Calculated properties

Au8Ag (space group I4/mmm, tetragonal)
functional: r²SCAN
formation energy: -0.03 eV/atom

ZnAlNO (space group Pca21)
functional: mBEEF
remark: doubtful: it includes the strain energy of another functional's geometry
formation energy: -1.68 eV/atom

ordered K2.5Li0.5As (space group R-3m, rhombohedral)
functional: HSE
formation energy: -0.42 eV/atom

ordered Al2Te1.5S1.5 (space group Cm, monoclinic)
functional: vdW-DF-cx
remark: doubtful: it includes the strain energy of another functional's geometry
formation energy: -0.81 eV/atom

InGaTe3 (space group Cmc2_1, orthorhombic)
functional: BEEF-vdW
formation energy: -0.28 eV/atom

ZrV3C4 (space group R-3m, rhombohedral)
functional: HSE
remark: doubtful: it includes the strain energy of another functional's geometry
formation energy: -0.58 eV/atom

In4AlGa3S6Se2, sheet
functional: DFT-LDA
remark: doubtful: it includes the strain energy of another functional's geometry
formation energy: -0.61 eV/atom

Ag2TlInS4 (space group I-4, tetragonal)
functional: PET-MAD-S 1.6 (machine-learned potential)
formation energy: -0.42 eV/atom

Sc2VAsO8 (space group I-4m2, tetragonal)
functional: TPSS
formation energy: -2.57 eV/atom

ZrTi2GeO8 (space group Cmm2, orthorhombic)
functional: DFT-LDA
remark: doubtful: it includes the strain energy of another functional's geometry
formation energy: -3.07 eV/atom

Y3CBi (space group P63/mmc)
functional: SevenNet-l3i5 (machine-learned potential)
formation energy: -0.65 eV/atom

cadmium tin phosphide chalcopyrite
functional: GGA-PBEsol
formation energy: -0.09 eV/atom
observed: formation enthalpy -89.8 kJ/mol, or -0.233 eV/atom

ScTiCo2 (space group P4/mmm, tetragonal)
functional: rMS-RPBEl
remark: doubtful: it includes the strain energy of another functional's geometry
formation energy: -0.45 eV/atom

InAlO3 (space group R3c, rhombohedral)
functional: GGA-PBEsol
formation energy: -2.32 eV/atom

LaTaO4 (space group C2/c)
functional: vdW-DF-cx
formation energy: -3.47 eV/atom

Cu2CdSiS3Se (space group Cm, monoclinic)
functional: HSE
formation energy: -0.63 eV/atom

Li2BaSiSSe3 (space group Cm)
functional: PET-OMat-S (machine-learned potential)
formation energy: -1.27 eV/atom

BeGeSb2 (space group I-42d, tetragonal)
functional: r²SCAN
formation energy: 0.00 eV/atom

Cu3AgMo2Te8 (space group F222, orthorhombic)
functional: SevenNet-0 (machine-learned potential)
remark: doubtful: it includes the strain energy of another functional's geometry
formation energy: -0.10 eV/atom

CsRbMg4Hg4As6 (space group Fmmm)
functional: GGA-PBEsol
formation energy: -0.37 eV/atom

GaAlB2N4 (space group P3m1, trigonal)
functional: GGA-PBEsol
formation energy: -0.79 eV/atom

Pb4S2SeTe (space group R-3m, rhombohedral)
functional: HSE
formation energy: -0.54 eV/atom

ZrTaN3 (space group Pnma)
functional: r2SCAN+D3(BJ)-ATM
formation energy: -1.52 eV/atom

Y2GeSb (space group Cmcm)
functional: HSE
remark: doubtful: it includes the strain energy of another functional's geometry
formation energy: -1.13 eV/atom

TaNbCo2 (space group P21/m)
functional: vdW-DF2
remark: doubtful: it includes the strain energy of another functional's geometry
formation energy: -0.12 eV/atom

CaNiAl (space group Pbcm, orthorhombic)
functional: vdW-DF2
remark: doubtful: it includes the strain energy of another functional's geometry
formation energy: -0.51 eV/atom

Ga3AlP3As (space group Pmm2)
functional: r²SCAN
formation energy: -0.55 eV/atom

Ta5AlSi2 (space group I4/mcm, tetragonal)
functional: r2SCAN+rVV10
formation energy: -0.59 eV/atom

ordered Hf0.25Ti0.75S2 (space group R-3m, rhombohedral)
functional: MACE-MPA-0 (machine-learned potential)
formation energy: -1.33 eV/atom

Sr2NiCu (space group P63/mmc)
functional: PET-OMat-S (machine-learned potential)
formation energy: -0.08 eV/atom

Li2RuBr6 (space group P-31m, trigonal), 2D slab, layer count 1
functional: DFT-LDA
remark: doubtful: it includes the strain energy of another functional's geometry
formation energy: -1.13 eV/atom

VPt4 (space group I4/m, tetragonal)
functional: r2SCAN+SOC
remark: doubtful: it includes the strain energy of another functional's geometry
formation energy: -0.38 eV/atom